La2Nb2O5S2 [I4/mmm] was studied in optB88-vdW, where its density of states within about 0.4 eV of the Fermi energy equals 0.361 states/eV per atom. CaZrP2 [R-3m] was studied in GGA-PBEsol, where its density of states within about 0.4 eV of the Fermi energy equals 0.183 states/eV per atom. A neutral Nb vacancy (site 3 of 3) in Nb7Ru [I4/mmm] (32-atom cell) was studied in r2SCAN+D3(BJ)+SOC, where its density of states within about 0.4 eV of the Fermi energy equals 0.929 states/eV per atom. Li substituting for Pd (next to 4 Au, 7 Pd and 1 W) in WPd4Au [Pmmm] (1 in 24) was studied in HSE06 hybrid DFT, where its density of states within about 0.4 eV of the Fermi energy equals 0.408 states/eV per atom. A neutral Ca vacancy in Ba3CaMg2 [P4/mmm] (24-atom cell) was studied in GGA-PBEsol, where its density of states within about 0.4 eV of the Fermi energy equals 1.190 states/eV per atom. IrPdNi2Si2 [P4mm] was studied in vdW-DF2, where its density of states within about 0.4 eV of the Fermi energy equals 0.388 states/eV per atom. Within GGA-PBEsol, a neutral scandium monovacancy (site 2 of 2) in Sc6Se5S [C2/m] (36-atom simulation cell) is found to have a density of states within about 0.4 eV of the Fermi energy of 0.462 states/eV per atom. Within r2SCAN meta-GGA, Sc2CoRuC4 [P-4m2] is found to have a density of states within about 0.4 eV of the Fermi energy of 0.488 states/eV per atom and an energy relative to the composition-weighted average of ScRuC2 and ScCoC2 in their P4/nmm forms of -8.756 meV per atom.